Calculated properties

Task: estimate the r2SCAN result for the Ru-O pair (Ru on Mo's site and interstitial O) in Mo (space group Im-3m) (supercell of 108 sites, pair distance 2.95 Å, 2 shared host neighbours, O with 4 neighbouring Mo).
Answer: minimum O-Mo distance 1.96 Å